~[0.34 -0.32 0.29] fault (initially a 1/2[1 -1 1](1 2 1) APB) in IrAl (CsCl structure) by r2SCAN (remark: it slid to another displacement vector as it relaxed) -> excess volume per area 0.29 Å, shortest Al-Al distance 2.69 Å, shortest Al-Ir distance 2.51 Å, shortest Ir-Ir distance 2.82 Å